Computed values

Task: estimate the HSE06 on r²SCAN geometries result for an O atom (bonded to 1 Ga and 2 Zn; 3.63 Å from the defect) at interstitial H (charge -1; as a hydroxyl; nearest metals Zn at 2.5 Å, Zn at 2.6 Å, In at 2.7 Å, In at 2.8 Å and Zn at 2.9 Å) in amorphous In-Ga-Zn-O (In:Ga:Zn = 1:1:4) (remark: such values missed their lab check; a learned potential made the glass; it may ionize in a larger cell; metals trap two of the electrons, and in HSE06 such forms are almost never as stable as charge +1).
Answer: ¹⁷O NMR quadrupolar coupling parameter C_Q 3.75 MHz

Q: What does HSE06-D3//r²SCAN+rVV10 give for ZnMe2 adsorbed on bare bixbyite In2O3(111) (coverage 0.56 per nm², intact) (remark: not checked against measurements; at best metastable, as a reacted form is lower in r2SCAN+rVV10)?
A: The electronic adsorption energy ΔE_ads, exothermic negative is -1.15 eV.

Task: estimate the transition-state theory on r²SCAN+rVV10 result for the reaction Ru(tmm)(CO)3 → C7H5O3Ru* + H* (by C-H scission; Ru(tmm)(CO)3 = tricarbonyl(trimethylenemethane)ruthenium) at a full inhibitor layer of 1-hexyne (bound by BuCCH → C6H9* + ½ H2; 6.3 per nm²) on clean ruthenium (0001) surface (1.57 nm² cell, gas at 10 Pa) (remark: not checked against measurements; a structure isn't fully relaxed; from a constrained structure, not a true saddle; with estimated vibrations).
Answer: log10 of the prefactor of the reaction from the adsorbed state in s⁻¹ at 250 °C 12.5 and decadic logarithm of the rate coefficient in s⁻¹ for reaction out of the adsorbed state at 250 °C -65.7

Task: estimate the r²SCAN+rVV10//PBE0-D3(BJ) result for the gas-phase reaction CH2CHI → CH2CH + I.
Answer: molar enthalpy of reaction at 298 K 254.4 kJ mol⁻¹

Task: estimate the HISS result for a Si dangling bond (backed by three Si, a centre of the Pb family) near the interface of (110)-oriented Si with a HfO₂/SiO₂ stack on top (0.8 Å into the Si from interface 1, the upper (110) face of Si against SiO2, Fermi level at the VBM of Si, against H2 molecules) (remark: one site in one model; not checked against measurements).
Answer: defect formation energy from the H-passivated site, charge state +1 0.97 eV, defect formation energy from the H-passivated site, charge state 0 1.21 eV and defect formation energy from the H-passivated site, charge state -1 2.44 eV

Task: estimate the rev-vdW-DF2 result for the Ti(NH₂)(HI)I₂* fragmentation step giving Ti(NH₂)I₂* + HI* on a TiN(100) slab with an N/Ti mixed termination (remark: the path may not begin at the reactant's pose).
Answer: Ti-I separation at the saddle point for the dissociating bond 3.46 Å, ν_imag of the transition state (magnitude, slab frozen) 9 cm⁻¹, total net Bader charge of the adsorbed species in the TS geometry -0.31 e and ΔZPE‡ (forward) -0.01 eV

Task: estimate the transition-state theory on r²SCAN+rVV10 result for one Ne atom in densified SiO₂ glass (at one cell's bottleneck, in a ring of 7 Si and 7 O atoms, centred 2.06 Å from the nearest atom of the undisturbed glass, closest contact Ne to O 2.30 Å) (remark: not checked against measurements; the glass is a bond-switching model; uncertain by an order of magnitude or more; a real film may be far more permeable).
Answer: log₁₀ gas permeability in mol·m/(m²·s·Pa), that cell, dilute limit, 25 °C -28.6, log₁₀ gas permeability in mol·m/(m²·s·Pa), that cell, dilute limit, 200 °C -23.2, log₁₀ gas permeability in mol·m/(m²·s·Pa), that cell, dilute limit, 400 °C -20.5 and log₁₀ gas permeability in mol·m/(m²·s·Pa), that cell, dilute limit, 900 °C -17.7

Task: estimate the rev-vdW-DF2 result for CH₃C(CH₂)CH₂* + O* → CH₃C(CH)CH₂* + OH* on Mo(321) (remark: this method missed its lab check).
Answer: reaction barrier referenced to the separately adsorbed reactants 1.30 eV

Q: What does r²SCAN+rVV10 give for one N2 molecule in fluorinated silicate glass (SiOF) containing 7 at.% F (Si₃₆F₈O₆₈ cell) (at one cell's lowest site, centred 3.18 Å from the nearest atom of the undisturbed glass, closest contact N to O 3.00 Å) (remark: not checked against measurements; the glass is a bond-switching model)?
A: The gas insertion energy E_ins (w.r.t. the free gas, negative for binding) is -0.29 eV and the ZPE term in the dissolution energy is 0.03 eV.

Q: What does r²SCAN+rVV10 give for initially bare rutile TiO2(110), after replacing 5.2 O per nm² by 2 F each (1.15 nm² cell) (remark: from a provisional projection; sensitive to the slab's thickness)?
A: The initial mean ICOHP of intact Ti–O backbonds, surface Ti later bonded to 1 added F is -4.30 eV and the post-modification mean ICOHP of surviving back bonds to O at surface Ti bonded to 1 added F is -4.19 eV.

Q: What does RPBE//r²SCAN+rVV10 give for the reaction O-H* + O-AlEt2* → (O)2AlEt* + C2H6 (later ligand exchange; following O-H* + AlEt3 → O-AlEt2* + C2H6; the grafted Al is bonded to one O and one OH of the surface) on OH-terminated α-Al₂O₃(0001) with a bridging-OH coverage of 15.3 per nm² (1.37 nm² cell) (remark: not checked against measurements)?
A: The energy of reaction to the separated products is -1.76 eV, the energy of reaction to the adsorbed products (desorption not included) is -1.57 eV and the energy of desorption of the gaseous product is -0.19 eV.

Q: What does scalar-relativistic LDA give for the isolated neutral F–Os diatomic system (lowest electronic state found, head-on collision, by centre-of-mass energy) (remark: not checked against measurements; lacks spin-orbit coupling, which matters here)?
A: The distance of closest approach at 1 eV is 1.383 Å, the distance of closest approach at 3 eV is 1.342 Å, the distance of closest approach at 10 eV is 1.244 Å, the distance of closest approach at 30 eV is 1.099 Å and the distance of closest approach at 100 eV is 0.891 Å.